{"compound": "VN", "space_group": "P-6m2", "system": "dissolved Ir, rich limits set by the pure elements or spontaneous vacancies, ignoring other compounds", "method": "r²SCAN", "remark": "this method missed its lab check", "equilibrium activation energy for diffusion by the V vacancy mechanism, relative to its most stable site (V-rich limit) [eV]": 6.79, "equilibrium E_a for V-vacancy-assisted diffusion from the ground-state site, N-rich [eV]": 4.08}